PdFe₇ (#139), on the lattice of Fe7Ni by DFT-HSE06 → DOS near EF (about ±0.2 eV) 0.272 states/eV per atom, spin polarisation in the vicinity of the Fermi level -23.57 %, maximum atom-resolved spin moment 3.074 Bohr magnetons
AuSnBi (R-3m) by PET-OMat-S (machine-learned potential) (remark: doubtful: it includes the strain energy of another functional's geometry) → E_form 0.0 eV per atom
InAu₆O₈ (#225) by WC (remark: doubtful: it includes the strain energy of another functional's geometry) → E_form -0.2 eV per atom
SnAuCo (#139), at 12 GPa by DFT-r2SCAN → DOS near EF (about ±0.2 eV) 0.649 states/eV per atom